Computed values

β-gallium oxide, O(i), charge +1, spin 1/2, about C1 symmetry, nucleus: Ga with 6 O at 1.92 to 2.06 Å, 2.94 Å from the atom with the most spin / HSE06 / quadrupole coupling eQVzz/h of ⁶⁹Ga: -11.6 MHz / field-gradient asymmetry η: 0.78 / net spin on the atom (in its Voronoi cell): -0.002 electrons / net s spin on the atom (in its PAW sphere): -0.001 electrons / net p spin on the atom (in its PAW sphere): -0.002 electrons
arsenic triselenide (C2/m), N(i) / DD-RSH-CAM (remark: this charge state isn't settled) / distance from the N atom to its nearest neighbour, As (charge +3): 1.82 Å / distance from the N atom to its nearest neighbour, Se (charge 0): 1.79 Å / distance from the N atom to its nearest neighbour, Se (charge -1): 1.81 Å
Mg on In's site in free-standing monolayer InSe / HSE06 (remark: a lower bound, as the guest's own compounds aren't counted; not checked against measurements) / formation energy when neutral (In-rich, with Mg from hcp Mg): 0.00 eV / formation energy when neutral (Se-rich, with Mg from hcp Mg): -1.29 eV
Ru(cyclo[CCHCHCHCHCH])(chd) adsorbed on Ru(0001) precovered with 2.5 CN per nm², 1.59 nm² cell, chd: 1,3-cyclohexadiene / rev-vdW-DF2 / shortest bond from adsorbate Ru to surface Ru: 2.64 Å / shortest bond from adsorbate C to surface Ru: 2.18 Å / longest Ru-C bond length within the adsorbate: 2.39 Å / longest C-C bond length within the adsorbate: 1.54 Å
substitutional Ir on the W site in amorphous WSi2, arithmetic mean over sites / r²SCAN (remark: a learned potential made the glass) / Bader charge of Ir: -1.62 e / Bader volume of Ir: 20.2 Å³ / magnetic moment of Ir: 0.0 μB / distance from Ir to its nearest atom: 2.40 Å
niobium trialuminide (I4/mmm), Cl(i), D0₂₂ phase / RPBE + defect scattering theory (remark: not checked against measurements; only the initial slope, as a whole at.% may add far less; may not be converged with the cell's size; another form has nearly the same energy) / residual resistivity in the dilute limit (averaged over directions): 44.7 μΩ cm per at.%
aluminum nitride, Pt(Al), charge q = 0, 2S = 3, n_def = 1×10²⁰ cm⁻³ / HSE06 (partly with r2SCAN force constants) + T-matrix and Boltzmann transport (remark: the same calculation in r2SCAN missed its lab check; leaves out scattering by the defect's spin or reorientation) / mean phonon-defect scattering rate from the force-constant change alone (2 THz): 0.32 ns⁻¹ / mean phonon-defect scattering rate from the force-constant change alone (3 THz): 2.1 ns⁻¹ / mean phonon-defect scattering rate from the force-constant change alone (4 THz): 12 ns⁻¹ / mean phonon-defect scattering rate from the force-constant change alone (6 THz): 190 ns⁻¹ / mean phonon-defect scattering rate from the force-constant change alone (8 THz): 88 ns⁻¹ / mean phonon-defect scattering rate from the force-constant change alone (12 THz): 76 ns⁻¹
AlMe3 adsorbed on amorphous Si3N4 with 4.3 F and 4.3 NH per nm², undissociated, 0.86 molecules/nm² / rev-vdW-DF2//r2SCAN+rVV10 (remark: not checked against measurements; one small patch, and a learned potential made the glass; the surface is metastable, as it has a lower form) / adsorption energy (against half a free Al2Me6 molecule): -0.48 eV
a Si dangling bond (backed by three O) near the interface of SiO2 on Si(001) (model 2), 2.6 Å into the amorphous SiO2 from interface 1, total charge 0, reaction: among the atoms of Si• + HCl, a step that breaks H-Cl and Si-H and forms Si-H and Si-Cl / HSE06 (remark: one path at one site in one model; a more direct path may be much lower; the dangling bond's spin starts on another atom; not checked against measurements) / forward barrier: 1.24 eV / reverse barrier: 0.81 eV
gaseous PtO(OH), name: hydroxooxoplatinum / ωB97M-V without VV10//ωB97X-D3(BJ) (remark: not checked against measurements) / mean static electronic polarizability: 6.73 Å³
Ta6Zn7 (R-3m), after r2SCAN structural relaxation / LAK / mean Fermi velocity: 3.62 ×10⁵ m/s
clean m-ZrO2(-111), C atom (bonded to 3 H and Si; one of 3 alike) of intact adsorbed SiMe3Cl, adsorption density 0.75 nm⁻² / r2SCAN ΔSCF on r2SCAN+rVV10 geometries (remark: not checked against measurements; at best metastable, as a reacted form is lower) / core-level C 1s binding-energy shift (relative to C bonded to 3 H and Si in gaseous SiMe3Cl): 0.01 eV / initial-state part of the C 1s shift (relative to C bonded to 3 H and Si in gaseous SiMe3Cl): 0.85 eV / final-state (screening) part of the C 1s shift (relative to C bonded to 3 H and Si in gaseous SiMe3Cl): -0.84 eV
tetragonal (P42/nmc) HfO2 with Sn on 37.5% of the cation sites, stress-free, one quasi-random Hf20Sn12O64 cell / PBEsol (remark: the same calculation in r2SCAN+rVV10 missed its lab check; the monoclinic phase is strongly distorted; the tetragonal cell is distorted, and is tetragonal only on average) / energy relative to the monoclinic phase: 66.2 meV per formula unit
Rh (Fm-3m), free-standing 0.44 nm diameter [110] nanowire, 3 atoms per repeat, 300 K, current along the wire / PBEsol on rescaled r2SCAN geometries (remark: not checked against measurements; the relaxation wasn't fully converged) / ballistic conductance: 4.67 G₀ / ballistic conductance per cross-sectional area: 2.39 ×10¹⁵ S/m² / ratio to the bulk's ballistic conductance per area: 1.03 / ratio to the bulk's conductivity (at the same constant relaxation time): 0.677 / share of the ballistic conductance in the majority spin channel: 46 %
monoclinic hafnium oxide (P21/c), Au(i), spin magnetic moments of 0 and 1 μB in charge states +1 and 0, respectively / r²SCAN (remark: one charge is never the lowest (negative U); the host also self-traps holes; such values missed their lab check) / emission width at 0 K (hole capture at charge 0): 0.50 eV
oxygen vacancy (V_O) in the vicinity of the Si4O5N2/Si(001) interface, 4.7 Å into the amorphous Si4O5N2 from interface 1, total charge 0, reaction: among the atoms of Si-Si + a free H atom, a step that forms Si-H / RPBE (remark: one path at one site in one model; a more direct path may be much lower; the start was held apart, and is no minimum; a doubtful saddle; no saddle lies above both ends; more than one step, with one saddle converged; not checked against measurements) / forward barrier: 0.00 eV
amorphous oxide with a metal composition of In:Ga:Zn = 2:1:2, In atom (bonded to 5 O at 2.06 to 2.28 Å), pristine, quenched model 4 / r2SCAN with semicore states (remark: such values missed their lab check, which had only other elements; a learned potential made the glass) / quadrupole coupling C_Q of ¹¹⁵In: 270 MHz
methylated amorphous SiO2 as a model for SiOCH, with 2.8 Si–CH3 nm⁻² and 1.4 OH nm⁻², reaction O-H* + Si2Cl6 → O-Si(SiCl3)Cl2* + HCl, 1.45 nm² slab cell, gas phase at 10 Pa / transition-state theory on rev-vdW-DF2//r2SCAN+rVV10 (remark: this method missed its lab check on sticking probabilities; one patch of a glass that a learned potential made; the slab may have a lower form) / Arrhenius activation energy of the reaction from the adsorbed state (250 °C): 0.77 eV / log10 of the rate constant of the reaction from the adsorbed state in s⁻¹ (250 °C): 3.5 / log10 of the reverse rate constant in s⁻¹ (250 °C): 1.3 / log10 of the reaction probability per collision (250 °C): -9.6
formation of [GaCl3(H2O)] from [GaCl2(H2O)4]⁺ and Cl⁻ in aqueous solution with release of 3 H2O / ωB97M-V/C-PCM//B3LYP-D4 with no outer waters (remark: the same calculation in ωB97M-V/SMD missed its lab check) / log10 of the binding constant at 25 °C: 5.8
amorphous oxide with a metal composition of In:Ga:Zn = 2:2:1, O atom (bonded to 1 In and 2 Ga at 1.80 to 2.25 Å), pristine, quenched model 3 / r²SCAN (remark: such values missed their lab check; a learned potential made the glass) / quadrupole coupling C_Q of ¹⁷O: 4.43 MHz / field-gradient asymmetry η: 0.49
a-HfO2/a-SiO2 stack (model 2), O atom (bonded to 3 Hf at 2.06 to 2.11 Å; 5.3 Å into the amorphous HfO2 from the interface) in a stack / HSE06 ΔSCF (remark: atoms' shifts narrowly missed their lab check; one small model of the interface) / core-level O 1s binding-energy shift (relative to the mean line inside the amorphous HfO2): 0.02 eV
amorphous oxide with a metal composition of In:Ga:Zn = 1:1:2, O atom (neighbours Zn at 1.91 Å (which has 4 O), Zn at 1.98 Å (4 O), In at 2.04 Å (4 O), In at 2.32 Å (6 O)), pristine, quenched model 4, 1 eV broadening, energies calibrated against the measured ZnO peak / r2SCAN with a full core hole (remark: such values missed their lab check; a learned potential made the glass) / onset of the O K-edge absorption (where the cross-section reaches 0.25 Mb): 531.82 eV / centroid of the O K-edge absorption (over 528 to 548 eV): 538.48 eV / peak energy of the O K-edge absorption (1st of 3 peaks): 533.8 eV / peak energy of the O K-edge absorption (2nd of 3 peaks): 535.6 eV / peak energy of the O K-edge absorption (3rd of 3 peaks): 541.7 eV
magnesium oxide, Ni(i) / r2SCAN with HSE06 band edges (remark: a lower state may be missing) / zero phonon line (hole capture at charge 0): 4.04 eV / relaxation energy (hole capture at charge 0): 1.54 eV / mean phonon energy (hole capture at charge 0): 63 meV / lower bound on the Huang Rhys factor (hole capture at charge 0): 24.3 / classical barrier to nonradiative capture (hole capture at charge 0): 1.01 eV / emission width at 300 K (hole capture at charge 0): 0.80 eV
low-density a-InGaZnO4 (ρ = 5.53 g/cm³), In atom (bonded to 5 O; 3.67 Å from the defect) at an O vacancy (charge 0; the missing O was bonded to 2 In and 1 Ga; nearest metals Ga at 1.2 Å, In at 1.8 Å, In at 2.6 Å, Ga at 3.3 Å and Zn at 3.6 Å) / r²SCAN (remark: not checked against measurements; a learned potential made the glass; with the core hole its sign may differ) / initial-state In 1s binding-energy shift (relative to its element's mean in the defect-free film): -0.01 eV / initial-state In 1s binding-energy shift (relative to the same atom without the defect): 0.03 eV
isolated V⁰–Kr⁰ atom pair, lowest-lying state found, measured from the free-atom dissociation limit / scalar-relativistic Hartree-Fock (remark: not checked against measurements) / interaction energy (2 Å apart): 3.992 eV / interaction energy (2.2 Å apart): 2.173 eV / interaction energy (2.4 Å apart): 1.321 eV / interaction energy (2.6 Å apart): 0.923 eV / interaction energy (2.8 Å apart): 0.681 eV / interaction energy (3 Å apart): 0.493 eV
otherwise hydrogen-terminated 4H-SiC(000-1) surface with steps one bilayer high, reaction SiCl4(g) → SiCl3* + Cl* (dissociative adsorption) at two neighbouring atoms of a step's edge (bare Si and bare Si), cell cross-section 2.62 nm² parallel to the surface / transition-state theory on HSE06-D3(BJ)//r2SCAN+rVV10 (remark: r2SCAN+rVV10 missed its lab check on barriers; a spin crossing wasn't calculated; its electronic state is in doubt) / log10 of the rate constant of crossing the barrier in s⁻¹ (from the adsorbed state, 1100 °C): 11.1 / log10 of the rate constant of crossing the barrier in s⁻¹ (from the adsorbed state, 1350 °C): 11.3 / log10 of the rate constant of crossing the barrier in s⁻¹ (from the adsorbed state, 1600 °C): 11.5
P_Al in NiAl(100) (Al termination, depth 2.9 Å) / RPBE on rescaled rev-vdW-DF2 geometries (remark: the same calculation in rev-vdW-DF2 missed its lab check on pure metals; reference state: run without spin, though it may be magnetic) / segregation energy (from the like site 5.7 Å deep, negative if this site is favored): 0.10 eV
isolated O⁰–Ga⁰ atom pair, lowest electronic state found, unrestricted calculation / scalar-relativistic r2SCAN / net number of unpaired spins (0.4 Å apart): 1 / net number of unpaired spins (0.45 Å apart): 1 / net number of unpaired spins (0.5 Å apart): 1 / net number of unpaired spins (0.6 Å apart): 1 / net number of unpaired spins (0.7 Å apart): 1 / net number of unpaired spins (0.8 Å apart): 1
niobium nitride (P-6m2), vacancy-mediated W diffusion, on the Nb sublattice, in a pair with one Nb vacancy / optB86b-vdW on r2SCAN geometries (remark: not checked against measurements) / solute-vacancy binding energy (positive if they attract): 0.12 eV
zinc blende boron phosphide (F-43m), As(B), charge state +1, 1 unpaired electron / HSE06 (remark: from a small supercell, whose images affect the defect strongly) / distance from As to P (the 3 nearest P): 2.24 Å / stretching force constant between As and P (the 3 nearest P): 11.1 eV/Å² / distance from As to P (the 4th nearest P): 2.24 Å / stretching force constant between As and P (the 4th nearest P): 12.8 eV/Å²
Pbcn HfO2 doped with Ta on 12.5% of cation sites, charge-compensated by vacancies on 3.12% of cation sites, no applied stress, one SQS realization with cell contents Hf27Ta4O64 / r2SCAN+rVV10 (remark: not checked against measurements) / shortest edge of the pseudocubic cell: 4.871 Å / middle edge of the pseudocubic cell: 5.195 Å / longest edge of the pseudocubic cell: 5.717 Å
bare C54-TiSi2(001) slab, tricarbonyl(trimethylenemethane)ruthenium adsorbed on a full inhibitor layer of bis(dimethylamino)dimethylsilane (bound by SiMe2(NMe2)2 → SiC4H12N* + C2H6N*; 1.3 per nm²), cell footprint 1.57 nm² / r2SCAN+rVV10 (remark: the slab has a lower form) / shortest distance from the molecule's O to the surface's Ti: 2.07 Å / shortest distance from the molecule's C to the surface's Ti: 2.17 Å / height of the precursor's Ru above the undisturbed layer's top heavy atom: 0.1 Å